Computed values

vertical GaS/HfNI heterostructure of monolayers by r2SCAN+rVV10 -> Eb 14.1 meV/Å^2, d_int 3.69 Å, interface dipole barrier 0.0258 eV
vertical PtTeSe/Mo0.25W0.75Te2 heterostructure of monolayers by r2SCAN+rVV10 -> Eb 16.8 meV/Å^2, d_int 3.59 Å, interface dipole barrier 0.335 eV